Calculated properties

| formula | case | method | remark | number of electrons that the defect gives the bottom electrode's own atoms (Bader) | number of electrons that the defect gives the top electrode's own atoms (Bader) | Bader charge of the moved O [e] | depth of the moved O past the electrode's first metal plane [Å] |
|---|---|---|---|---|---|---|---|
| IrAl(110)/Pca2_1-HfO₂(001)/IrAl(110) heterostructure under short-circuit boundary conditions | 8 cation planes thick, CsCl-type IrAl strained to fit the film, abrupt single-domain model, polarization counted from cubic fluorite, polarized from bottom to top, with one O moved from the film's outermost layer into the electrode at the bottom interface, one per 79 Å², neutral cell | r2SCAN+rVV10 | not checked against measurements | -0.57 | 0.10 | -1.52 | 2.48 |